DFT results

When Ni5Ge2Si3 [P2/m] (at 4.5 GPa) is calculated with PBEsol, the density of electronic states g(E) within roughly 0.2 eV on either side of the Fermi level is 0.412 states/eV per atom.

When Hf2TiRu [P4/mmm] (ε_biax = +1.5% in the (001) plane) is calculated with TPSS, the density of electronic states g(E) within roughly 0.2 eV on either side of the Fermi level is 1.360 states/eV per atom, the mean Fermi speed is 2.881 10⁵ m/s and the average of the two in-plane principal stresses (tension taken as positive) is 3.339 GPa.

When HfNiGeSi [P4/nmm] is calculated with LDA, the density of electronic states g(E) within roughly 0.2 eV on either side of the Fermi level is 0.541 states/eV per atom.

We ran optB88-vdW on MnFeGe [Pmmn] (ε_biax = +0.8% in the (001) plane) and found that its density of electronic states g(E) within roughly 0.2 eV on either side of the Fermi level is 0.589 states/eV per atom, its electron spin polarization in an energy window around EF is -42.98 % and its maximum spin magnetic moment on a single atom is 2.786 Bohr magnetons.

We ran r²SCAN on Sr2FeIr4Ge3 [P-4m2] and found that its density of electronic states g(E) within roughly 0.2 eV on either side of the Fermi level is 0.488 states/eV per atom, its electron spin polarization in an energy window around EF is -28.83 % and its maximum spin magnetic moment on a single atom is 3.242 Bohr magnetons.

We ran r2SCAN+D3(BJ)-ATM on Sc4P3S [Cmmm] and found that its density of electronic states g(E) within roughly 0.2 eV on either side of the Fermi level is 0.208 states/eV per atom.

When HfTiSSe3 [Pm] (shear strain of +3% between the [010] and [100] directions) is calculated with OFR2, the density of electronic states g(E) within roughly 0.2 eV on either side of the Fermi level is 0.081 states/eV per atom.

When TiSeTe [P3m1] is calculated with r2SCAN+rVV10, the density of electronic states g(E) within roughly 0.2 eV on either side of the Fermi level is 0.359 states/eV per atom and the mean Fermi speed is 3.267 10⁵ m/s.

When NaAuTe2 [C2/m] (+2% biaxial strain in the (001) plane) is calculated with r2SCAN+rVV10, the density of electronic states g(E) within roughly 0.2 eV on either side of the Fermi level is 0.168 states/eV per atom and the mean Fermi speed is 8.507 10⁵ m/s.

We ran MS1 on In5N2Sb3 [Imm2] (uniaxially strained by -0.8% along [010]) and found that its density of electronic states g(E) within roughly 0.2 eV on either side of the Fermi level is 0.236 states/eV per atom.

We ran optB88-vdW on Rh5GaP [P4/mmm] and found that its density of electronic states g(E) within roughly 0.2 eV on either side of the Fermi level is 0.791 states/eV per atom.

We ran PBEsol on CoAu3Sn4 [P-3m1] and found that its density of electronic states g(E) within roughly 0.2 eV on either side of the Fermi level is 0.429 states/eV per atom, its G_VRH is 32.96 GPa, its Young's modulus E in the Hill approximation is 89.43 GPa, its elastic stiffness constant C11 is 134.7 GPa, its elastic stiffness constant C12 is 91.10 GPa and its elastic stiffness constant C13 is 79.40 GPa.